DFT results

- GeTe4Tl2Zn in I-42m, #121: derived from a search for surface states (r2SCAN) (remark: may differ on a face or cut of like energy; a narrow gap among heavy atoms, without spin-orbit coupling) surface band gap as a percentage of the bulk gap at the semi-local level 100 %